DFT (r2SCAN) gives an O atom (bonded to 1 In, 1 Ga and 2 Zn; 2.15 Å from the defect) at an O vacancy (charge +2; the missing O was bonded to 1 In, 1 Ga and 1 Zn; nearest metals Ga at 1.9 Å, Zn at 2.0 Å, In at 2.6 Å, Ga at 3.3 Å and Ga at 3.3 Å) in amorphous In-Ga-Zn oxide (In:Ga:Zn = 2:1:2) (remark: such values missed their lab check; a learned potential made the glass; includes a lasting rearrangement of the glass) a quadrupole coupling C_Q of ¹⁷O of 3.05 MHz and a field-gradient asymmetry η of 0.75.
ωB97M(2) with measured sublimation enthalpies gives the reaction Ru(hfac)2(CO)2(g) + 4 N2H4(g) → Ru(s) + 6 HCN(g) + 6 CO(g) + N2(g) + 12 HF(g) (hfac: hexafluoroacetylacetonate) (remark: the same calculation in ωB97M-V missed its lab check) a reaction enthalpy at 298 K of 1.04 eV.
DFT (r2SCAN) predicts that Hf-site Ti complexed with Hf-site Mg in ordered Hf0.5Zr0.5O2 (space group Pc) (an ordered alloy, in its lowest form at each charge) (remark: not checked against measurements) has a lowest principal value of the elastic dipole (positive if it expands the crystal) (charge 0) of -8.9 eV, a middle principal value of the elastic dipole (positive if it expands the crystal) (charge 0) of -3.6 eV and a highest principal value of the elastic dipole (positive if it expands the crystal) (charge 0) of 4.4 eV.
binary-encounter-Bethe (BEB) theory on Hartree-Fock orbitals with an ωB97M-V threshold predicts that gaseous SbH2(OSiMe3) (name: dihydrido(trimethylsiloxo)antimony) (remark: not checked against measurements) has an electron-impact ionization rate coefficient (Maxwellian electrons, kT = 2 eV) of 4.1e-16 m³/s, an electron-impact ionization rate coefficient (Maxwellian electrons, kT = 3 eV) of 3.4e-15 m³/s, an electron-impact ionization rate coefficient (Maxwellian electrons, kT = 5 eV) of 2.3e-14 m³/s and an electron-impact ionization rate coefficient (Maxwellian electrons, kT = 10 eV) of 1.2e-13 m³/s.
r2SCAN+rVV10 predicts that the band of the bend of OH bonded to two Al and Ru (mixed with the bend of OH bonded to two Al; the highest in wavenumber of 3 such; one mode per cell) at the reacting site after the step O-H* + RuCp2 → O-Ru(C5H5)* + CpH on α-Al2O3(0001) (hydroxylated, bridging OH: 15.3 nm⁻²) (1.4 nm² cell) (remark: the product may have lower forms) has a share of the named motion in the band of 55 %.
HSE06 on r2SCAN geometries gives the Te knock-on in antimony telluride (tetradymite structure, bonded to 3 Sb, 140-atom cell at 0 K, at r2SCAN+rVV10's lattice, kicked along [-0.48 1 -0.52 -0.01], 46° from pointing at a bonded neighbour, on a line that passes 0.2 Å from the Te atom 4.3 Å ahead, one trajectory after a recoil of 14.3 eV) (remark: not checked against measurements) an energy stored in the relaxed damage of 3.09 eV.
DFT (r2SCAN) gives an O atom (bonded to 1 Ga and 2 Zn; 2.36 Å from the defect) at interstitial H (charge -1; as a hydroxyl; nearest metals Zn at 2.4 Å, Zn at 2.4 Å, Zn at 2.6 Å, Zn at 2.7 Å and Zn at 3.2 Å) in a-GaZnO (Ga:Zn = 1:1) (remark: not checked against measurements; a learned potential made the glass; metals trap two of the electrons; includes a lasting rearrangement of the glass; without the cell's charged background, about 0.2 eV higher per unit of positive charge; with the core hole its sign may differ) an initial-state O 1s binding-energy shift (relative to its element's mean in the defect-free film) of -0.57 eV and an initial-state O 1s binding-energy shift (relative to the same atom without the defect) of 0.38 eV.
r2SCAN with semicore states predicts that a Zn atom (bonded to 3 O at 1.86 to 1.93 Å) in a-GaZnO (Ga:Zn = 2:1) (defect-free, quenched sample 8) (remark: such values missed their lab check; a learned potential made the glass) has a quadrupole coupling C_Q of ⁶⁷Zn of 51.6 MHz.
one-shot HSE06 on r2SCAN+rVV10 orbitals and geometries predicts that an m-HfO2 (-111) slab in vacuum (P21/c, 6 cation layers) (2×1 cell, bare, doped with 2 La for Hf and 1 O vacancy per 87 Å² cell, dopants in the outermost cation layer) (remark: the same calculation in r2SCAN+rVV10 missed its lab check) has a segregation energy from the film's middle (negative if favorable) of -1.913 eV per La.
r2SCAN molecular dynamics gives the Si knock-on in silica (α-quartz structure, bonded to 4 O, 180-atom cell at 0 K, kicked along [-0.06 -0.94 1 0.29], 48° from pointing at a bonded neighbour, on a line that passes 1.2 Å from the O atom 1.1 Å ahead, one trajectory after a recoil of 35.7 eV) a time of the highest potential energy of 98.7 fs, a distance of the struck atom from its site (at the highest potential energy) of 5.25 Å, a closest O-O approach in the cell of 1.34 Å, a closest O-Si approach in the cell of 1.32 Å and a closest Si-Si approach in the cell of 2.11 Å.
rev-vdW-DF2 on r2SCAN+rVV10 geometries predicts that one triplet O2 molecule in glassy SiO_x at x = 1.5 (Si44O66 structural model) (at one cell's lowest site, centred 2.83 Å from the nearest atom of the undisturbed glass, closest contact O to O 2.88 Å) (remark: not checked against measurements; the glass is a bond-switching model; the search can miss sites where the gas takes an electron or reacts) has a solution energy (from the free gas, negative if bound) of -0.22 eV.
r2SCAN+rVV10//rev-vdW-DF2 predicts that the reaction Ir(EtCp)(chd)* → Ir(chd)* + (EtCp)* on Ir(211) precovered with 5.5 H per nm² (1.82 nm² cell, chd: 1,3-cyclohexadiene) (remark: the same calculation in rev-vdW-DF2 missed its lab check on clean surfaces' barriers; an adsorbate's ring lies on the surface, and has nearly left its metal) has an activation barrier from the adsorbed reactant of 0.18 eV.
DFT (r2SCAN) predicts that a Ga atom (bonded to 3 O and 1 H; to 4 O without the defect; 1.74 Å from the defect) at an O vacancy holding one H (charge +1; as H on metal; the missing O was bonded to 3 Ga; nearest metals Ga at 1.8 Å, Ga at 1.9 Å, Ga at 2.5 Å, Zn at 3.4 Å and Zn at 3.6 Å) in a-GaZnO (Ga:Zn = 1:2) (remark: such values missed their lab check; a learned potential made the glass; includes a lasting rearrangement of the glass) has a quadrupole coupling C_Q of ⁷¹Ga of 31.5 MHz and a field-gradient asymmetry η of 0.35.
rev-vdW-DF2//r2SCAN+rVV10 predicts that the reaction Zr* + 4 F* + 3 CH3COOH(g) → ZrF(CH3COO)3(g) + 3 HF(g) at the added Zr atom (originally bonded to 6 F) on β-ZrF4(100) plus one ZrF4 formula unit (1.54 nm² cell) (remark: r2SCAN+rVV10 missed its lab check on which materials etch) has an overall reaction energy per atom removed of 1.76 eV.
PBEsol on r2SCAN+rVV10 geometries predicts that a free-standing (111) film of 6 cation layers cut from polar orthorhombic (Pca21) ZrO2 (polar axis c, with 1 × (OH⁻ added on the positive face and H⁺ added on the negative face), doped with 2 La for Zr and 1 O vacancy per 46 Å² cell, dopants in the middle layers) (remark: not checked against measurements; the doped film is only metastable) has a solution energy (taking up hexagonal La2O3 and giving off monoclinic ZrO2) of 0.272 eV per La.
HSE06 on r2SCAN geometries gives heavily carbon-doped BP (F-43m, 1.3×10²¹ dopant atoms/cm³ on 3.12% of the phosphorus sites) (periodic array of neutral dopants, at the undoped r2SCAN lattice, no spin-orbit coupling) (remark: not checked against measurements) a Fermi level below the valence band edge of 0.359 eV and a Fermi level below the conduction band edge of 2.276 eV.
r2SCAN+rVV10 predicts that single Re atom on free-standing monolayer 1H-WS2 with a V_WS3 vacancy complex (one W and three neighbouring S, cut from the upper face) (where it lands from above) has a Bader charge of Re of 0.44 e, a Hirshfeld moment of Re of 0.70 μB, a net spin moment of 1 μB, a shortest Re-S distance of 2.32 Å and a shortest Re-W distance of 2.93 Å.
r2SCAN+rVV10 with HSE06 band edges predicts that Sb-site Cr in orthorhombic antimony trisulfide (on the 4c site with 5 S neighbours at a mean 2.70 Å, with the pure elements as reservoirs) (remark: not checked against measurements) has a formation energy with Fermi level in mid gap of -1.10 eV and a most stable charge with Fermi level in mid gap of 0.00 e.
RPBE//r2SCAN+rVV10 gives the reaction Si(SiH3)4(g) → Si(SiH3)3* + SiH3* (dissociative adsorption; the two halves go to facing atoms of two dimer rows) at whichever two nearby dimer atoms give the lowest path (bare Si and bare Si) on bare silicon (001) wafer surface, 2×1 reconstructed (2.36 nm² cell) (remark: not checked against measurements; other bonds change too) a reaction energy (from the separated reactants to the product) of -2.63 eV.
r2SCAN + Landauer transport gives a symmetric Σ7 (321)[-111] tilt grain boundary in RuAl (CsCl structure) decorated with Mn on Ru sites (1.0 solute atoms per nm²) (remark: this method missed its lab check on pure metals' clean boundaries; what a magnetic solute adds depends strongly on the functional; may not be converged) a specific resistance of one spin channel alone (spin up) of 2.11 fΩ m² and a specific resistance of one spin channel alone (spin down) of 2.32 fΩ m².
r2SCAN molecular dynamics predicts that the recoil ejection of MoCl from the surface of monolayer MoS2 with an areal density of 1.4 nm⁻² of Cl substituted on the S sublattice (kick along the outward normal to the group MoCl as a whole with ligands that it shared with its neighbours, which has 5 Mo-S and 2 Cl-Mo bonds to the surface and whose Mo lies 1.77 Å below the highest atom, 1.40 nm² cell at 0 K, one trajectory after a recoil of 15.32 eV) has a greatest force pulling the MoCl back of 10.52 eV/Å, a rise of the MoCl at the greatest force of 0.65 Å, an angle of its flight from the normal (as the MoCl comes clear) of 48 degrees, a kinetic energy of its lateral motion (as the MoCl comes clear) of 0.80 eV, a kinetic energy of its rotation and vibration (as the MoCl comes clear) of 0.04 eV and a kinetic energy of the slab (as the MoCl comes clear) of 2.09 eV.
hybrid DFT (HSE06) predicts that In-site Ti complexed with In-site Mg in bixbyite indium oxide (space group Ia-3) (charge +1, spin 1/2, on the In site with 6 O at a mean 2.18 Å and the In site with 6 O at a mean 2.19 Å, about C1 symmetry, nucleus: Mg with 6 O at 2.07 to 2.48 Å, part of the defect, 2.48 Å from the atom with the most spin) (remark: a lower, rearranged state exists; the isotropic part lacks core polarization) has a principal ²⁵Mg hyperfine value (smallest in size) of 0.25 MHz, a principal ²⁵Mg hyperfine value (middle in size) of 0.72 MHz and a principal ²⁵Mg hyperfine value (largest in size) of 0.75 MHz.
harmonic transition-state theory on optB88-vdW//rev-vdW-DF2 gives SiH3N(CH3)2* → SiH2N(CH3)2* + H* on Si-terminated NbSi2(10-12) with 13.7 Si/nm² preadsorbed (1.53 nm² cell) (remark: the same calculation in rev-vdW-DF2 missed its lab check on clean surfaces' barriers; the layer has a lower arrangement that the search missed; the barrier may be too high, as the path starts above the reactants' lowest state; may be too fast, as any rise to the separated fragments isn't counted) a log10 of the reaction probability per collision from the gas (300 °C) of -4.8.
r2SCAN with semicore states gives an In atom (bonded to 5 O at 2.07 to 2.18 Å) in amorphous In-Ga-Zn oxide (In:Ga:Zn = 3:1:1) (defect-free, quenched sample 6) (remark: such values missed their lab check, which had only other elements; a learned potential made the glass) a quadrupole coupling C_Q of ¹¹⁵In of 134 MHz.